First-principles data

DFT-r2SCAN predicts that a Si dangling bond (backed by two Si and one Ge, a model of the Pb1 centre) near the interface of SiO2 on Si0.75Ge0.25(001) coherently strained to Si (1.0 Å into the Si0.75Ge0.25 from interface 1, total charge 0, reaction: Si-F + H2O → Si-OH + HF) (remark: one path at one site in one model; not checked against measurements) has an EIS − [E(neutral passivated site) + E(H2O, gas)] of -0.20 eV and a final-state energy EFS measured from the neutral passivated site and gas-phase H2O at infinite separation of 0.19 eV.

HISS gives a Si dangling bond (backed by three Si) near the interface of HfO2 on Si(001) (0.7 Å into the Si from interface 2, the lower (001) face of Si against HfO2, total charge 0, reaction: Si-Cl + H2O → Si-OH + HCl) (remark: one path at one site in one model; an end point may not be fully relaxed; not checked against measurements) an EIS − [E(neutral passivated site) + E(H2O, gas)] of 0.53 eV and a ΔETS relative to a lone neutral passivated DB and H2O gas of 1.54 eV.